| Crystal | Symmetry | System | Method | Result | experiment |
|---|---|---|---|---|---|
| rhombohedral boron nitride (11-20) | - | atoms: as cut | HSE06, with the vacuum from r2SCAN+rVV10 | ionisation energy by HSE06 7.30 eV; electron affinity by HSE06 1.84 eV | BN (cubic, F-43m): electron affinity -0.3 eV |
| pyrochlore calcium pyrotantalate | - | - | r²SCAN | net magnetic moment 0.00 μB per atom | - |
| monoclinic ordered Mg0.5Zn0.5O | C2/m | - | r²SCAN | net magnetic moment 0.00 μB per atom | - |
| ThAu2 | P6/mmm | - | r2SCAN+rVV10 | net magnetic moment 0.00 μB per atom | - |